formula & symmetry & case & expt. & functional & remark & result \\
\hline
rubidium platinum selenide (RbPt$_{2}$Se$_{3}$) & R$\bar{3}$m & holes & - & HSE06+SOC & - & Seebeck coefficient at 300 K (doping 1e+18 per cm³) 599 μV/K; Seebeck coefficient at 300 K (doping 1e+19 per cm³) 402 μV/K; Seebeck coefficient at 300 K (doping 1e+20 per cm³) 213 μV/K; Seebeck coefficient at 300 K (doping 1e+21 per cm³) 72 μV/K \\
rubidium silver bromide (Rb$_{2}$AgBr$_{3}$) & Pnma & - & - & r²SCAN+rVV10 & without LO-TO splitting & highest zone-center phonon 149 cm⁻¹ \\
silver aluminum selenide (AgAlSe$_{2}$) & P4$_{2}$/m & - & AgAlSe2 (chalcopyrite, I-42d): refractive index = 2.47 & r²SCAN and r²SCAN+rVV10 & - & electronic permittivity 4.68; ionic permittivity 1.80; refractive index 2.16; birefringence 0.151; reflectance below the gap 0.135; electronic polarisability 14.8 Å³ per formula unit \\
yttrium copper oxide (Y$_{2}$Cu$_{2}$O$_{5}$) & Pnma & at a temperature of 600 K & - & r²SCAN & - & lattice thermal conductivity 3.4 W/(m K); isotopically pure lattice thermal conductivity 3.4 W/(m K); lattice thermal conductivity in 100 nm grains 2.4 W/(m K); lattice thermal diffusivity 1.2 mm²/s; isochoric heat capacity 2.84 MJ/(m³ K); heat capacity weighted anharmonic linewidth percent of frequency 5.7 \\